Computed values

r2SCAN predicts that Sm3Tl5 (Cmcm) has an E$_{f}$ of -0.5 eV/atom.
r²SCAN+rVV10 predicts that monoclinic cesium gold iodide Cs$_{8}$Au$_{3}$I$_{4}$ (C2/m) has an E$_{f}$ of -1.0 eV/atom.
r²SCAN+rVV10 predicts that RbY6C2Br12 (P-1) has an E$_{f}$ of -1.9 eV/atom.
HSE06+D3 predicts that spinel FeV$_{2}$O$_{4}$ (remark: D3 may have made this false) has an E$_{f}$ of -2.5 eV/atom.
r2SCAN gives CsTeF6 (R-3m) an E$_{f}$ of -2.4 eV/atom.
r²SCAN+U gives orthorhombic strontium chromium oxide Sr$_{3}$Cr$_{2}$O$_{7}$ (Cmce) an E$_{f}$ of -2.7 eV/atom.
PBE0 gives BiMnO3 (C2/c) an E$_{f}$ of -1.5 eV/atom.
r2SCAN gives tetragonal Ti-Cr-Mn compound Ti$_{5}$CrMn$_{4}$ (P4/mmm) an E$_{f}$ of -0.1 eV/atom.
r²SCAN+rVV10 gives rhombohedral SnBi$_{2}$Po$_{4}$ (R$\bar{3}$m) an E$_{f}$ of -0.2 eV/atom.
r2SCAN gives orthorhombic Sc$_{3}$PN (Cmcm) an E$_{f}$ of -1.5 eV/atom.
r2SCAN predicts that orthorhombic Ba$_{5}$TaN$_{4}$F$_{2}$ (Amm2) has an E$_{f}$ of -1.8 eV/atom.
MS2 gives Pd2ZrSn (Fm-3m) an E$_{f}$ of -0.8 eV/atom.
r²SCAN+rVV10 gives monoclinic potassium neptunium tin chloride K$_{2}$NpSnCl$_{8}$ (P2/m) an E$_{f}$ of -2.0 eV/atom.
r²SCAN+rVV10 predicts that hexagonal rubidium rhenium phosphide Rb$_{6}$ReP$_{4}$ (P6$_{3}$mc) has an E$_{f}$ of -0.5 eV/atom.
r2SCAN gives tetragonal Sr-Sn-Bi compound Sr$_{5}$Sn$_{2}$Bi (I4/mcm) an E$_{f}$ of -0.9 eV/atom.
r2SCAN predicts that triclinic Ba$_{3}$Np$_{2}$O$_{4}$N$_{3}$ (P$\bar{1}$) has an E$_{f}$ of -2.4 eV/atom.
r²SCAN+rVV10 gives Y6OsCl10 (P-1) an E$_{f}$ of -2.2 eV/atom.